Calculated properties

Task: estimate the r2SCAN meta-GGA result for AlCoHfIr (F-43m, No. 216).
Answer: density of states within about 0.2 eV of the Fermi level 0.249 states/eV per atom, mean Fermi velocity 5.264 10⁵ m/s, spin polarisation near the Fermi level 99.87 % and largest spin moment on one atom 1.283 μB

Task: estimate the DD-r2SCANH result for CdGaSbSe (R3m, No. 160).
Answer: computed smallest direct gap 0.991 eV

Task: estimate the r2SCAN meta-GGA result for SnSe2 (tin(IV) selenide) (I-42d, No. 122).
Answer: density 4.713 g/cm³, mean distance to the nearest neighbour 2.548 Å, lattice constant a 6.093 Å, lattice constant c 10.50 Å and mean distance from the Sn site to its 4 nearest neighbours 2.548 Å
In experiments on SnSe2 (trigonal, P-3m1), the density is 6.01 g/cm³.

Task: estimate the r2SCAN+rVV10 result for Ge2SeTe (R3m).
Answer: volume 27 Å³ per atom

Task: estimate the DFT (PBEsol) result for CInZr3 (Pm-3m, No. 221).
Answer: density of states within about 0.2 eV of the Fermi level 0.501 states/eV per atom, shear modulus (Hill average) 82.06 GPa, Young's modulus (Hill average) 206.8 GPa, elastic constant C11 282.7 GPa, elastic constant C12 73.91 GPa and elastic constant C44 69.80 GPa

Q: What does DFT (PBEsol) give for Cs2Ag2HfSe4 (C222)?
A: The formation energy is -1.0 eV per atom.

Task: estimate the PET-OMAD-S (machine-learned potential) result for Ag2AuIn (P4/mmm, No. 123).
Answer: shear modulus (Hill average) 22.95 GPa, Young's modulus (Hill average) 63.98 GPa, elastic constant C11 124.3 GPa, elastic constant C12 98.61 GPa, elastic constant C13 84.23 GPa and elastic constant C33 122.3 GPa

Task: estimate the EAM (force field) result for AgCu5 (P4/mmm) (+1.5% uniaxial strain along [110], other dimensions held).
Answer: energy relative to the unstrained cell 1.682 meV/atom and uniaxial stress, positive in tension 2.781 GPa

Q: What does r2SCAN meta-GGA give for Al2Mn5 (R-3m, No. 166) (remark: doubtful; without LO-TO splitting)?
A: The highest zone-center phonon frequency is 348 cm⁻¹.

Task: estimate the HISS result for MoPt (Pmma, No. 51) (sheared by +3.6% between the [010] and [001] axes) (remark: without LO-TO splitting).
Answer: highest zone-center phonon frequency 241 cm⁻¹

Task: estimate the PET-OMAD-S (machine-learned potential) result for Ag3V2Zn (P4/mmm, No. 123) (remark: not the ground state).
Answer: volume 15 Å³ per atom

Task: estimate the DFT-LDA result for ordered Sr0.25Ca0.75S (P4/mmm, No. 123).
Answer: volume 23 Å³ per atom

Task: estimate the r2SCAN meta-GGA result for CoSiSn (P2_1/m, No. 11).
Answer: lowest optical phonon at the zone centre (negative if imaginary) 105.8 cm⁻¹

Task: estimate the PET-MAD-S 1.6 (machine-learned potential) result for Cd2HgZnSe4 (R3m).
Answer: shear modulus (Hill average) 16.92 GPa, Young's modulus (Hill average) 45.62 GPa, elastic constant C11 74.41 GPa, elastic constant C12 37.38 GPa, elastic constant C13 34.25 GPa and elastic constant C33 89.72 GPa

Q: What does DFT (PBEsol) give for InAlSe2 (R3m)?
A: The elastic constant C44 is 27.80 GPa, the Poisson's ratio (Hill average) is 0.260, the longitudinal speed of sound in a polycrystal is 4.062 km/s, the transverse speed of sound in a polycrystal is 2.314 km/s and the elastic Debye temperature is 271.0 K.

Q: What does r2SCAN meta-GGA give for ordered MgS0.6Se0.2Te0.2 (Imm2, No. 44) (sheared by +2.25% between the [100] and [010] axes)?
A: The energy relative to the unstrained cell is 0.491 meV/atom and the shear stress is 0.276 GPa.

Q: What does TASK give for In2Pb2STe4 (R3m, No. 160) (fixed Pb2Bi2STe4 cell)?
A: The density of states within about 0.2 eV of the Fermi level is 0.227 states/eV per atom.

Q: What does r2SCAN meta-GGA give for AlB2As2Sb (Imm2)?
A: The volume is 18 Å³ per atom.

Task: estimate the DFT (PBEsol) result for Co7Al (Fm-3m) (-1.5% uniaxial strain along [001]) (remark: without LO-TO splitting).
Answer: highest zone-center phonon frequency 391 cm⁻¹

Q: What does r2SCAN meta-GGA give for GeSiSn (P3m1, No. 156) ((0001) biaxial strain, ε_∥ = +2%, ε_⊥ = 0)?
A: The mean distance to the nearest neighbour is 2.525 Å, the shortest distance from Si to its first shell of neighbours is 2.359 Å and the longest distance from Si to its first shell of neighbours is 2.612 Å.

Task: estimate the r2SCAN+D3(BJ) result for NbWSSe3 (P3m1) (+1.6% biaxial strain in the (0001) plane).
Answer: lowest optical phonon at the zone centre (negative if imaginary) 22.23 cm⁻¹

Q: What does HSE06+BSE give for HfSiO4 (hafnium orthosilicate) (I4_1/amd, No. 141) (sheared by +4.5% between the [110] and [001] axes)?
A: The binding energy of the lowest direct exciton is 0.965 eV, the energy of the lowest bright exciton is 6.170 eV and the refractive index at 589 nm with excitons is 2.025.

Q: What does mBEEF give for hcp cobalt metal (P6_3/mmc, No. 194) (ε_[1-100] = +1%, uniaxial) (remark: doubtful)?
A: The mean Fermi velocity is 3.652 10⁵ m/s.

Task: estimate the DFT (PBEsol) result for In2La6NO (Fm-3m, No. 225).
Answer: density 7.105 g/cm³, mean distance to the nearest neighbour 2.715 Å, lattice constant a 10.07 Å and mean distance from the In site to its 12 nearest neighbours 3.561 Å

Task: estimate the r2SCAN meta-GGA result for NiSn2 (R-3m, No. 166) (fixed AuSn2 cell).
Answer: lowest optical phonon at the zone centre (negative if imaginary) 36.71 cm⁻¹

Q: What does r2SCAN meta-GGA give for Sn5Ge4Si (I-4)?
A: The formation energy is 0.1 eV per atom.

Task: estimate the optPBE-vdW result for ordered Hf0.5Ti0.5Au (P4mm, No. 99).
Answer: density of states within about 0.2 eV of the Fermi level 0.535 states/eV per atom and mean Fermi velocity 4.291 10⁵ m/s

Task: estimate the LDA (VWN) result for La2PSe (P4/mmm, No. 123) (fixed La2AsSe cell).
Answer: computed band gap 0.0 eV

Task: estimate the r2SCAN50 result for Mg2LuNbO6 (R3).
Answer: computed band gap 8.9 eV

Q: What does r2SCAN+D3(BJ) give for Hf3TiO8 (C2/m) (-2.4% biaxial strain in the (001) plane)?
A: The lowest optical phonon at the zone centre (negative if imaginary) is 74.89 cm⁻¹, the mean electronic relative permittivity is 4.940 and the long-wavelength refractive index (mean over directions) is 2.223.

Q: What does HSE06 hybrid DFT give for LaPtSi (I4_1md, No. 109) (-0.5% biaxial strain parallel to (001))?
A: The lowest optical phonon at the zone centre (negative if imaginary) is 66.84 cm⁻¹.

Q: What does r2SCAN meta-GGA give for CaIr2Ti2 (I4/mmm, No. 139)?
A: The volume is 19 Å³ per atom.